First-principles data

Task: estimate the rVV10 result for C₁₀H₂₄Cu₂N₄O₈ in P1̄, triclinic (pressurized to 8 GPa) (remark: not the ground state; doubtful; without LO-TO splitting).
Answer: maximum zone-center phonon frequency (no LO-TO splitting) 3158 1/cm

Task: estimate the DFT (PBEsol) result for TaAlRu in Pmma, orthorhombic.
Answer: lowest ω_opt(Γ) (< 0 if imaginary) 70.90 1/cm